{"compound": "bare RuO2(110)", "system": "ordered monolayer of the amine C8H19N (R-NH2 → RNH2*, R = octyl), 3.4 molecules per nm², 2 per cell", "method": "rev-vdW-DF2", "remark": "this kind of calculation missed its lab check; r2SCAN+rVV10's magnetism here may be an artefact; such changes were mostly too negative; without spin, though the layer may be magnetic", "work function change upon coating [eV]": -1.90}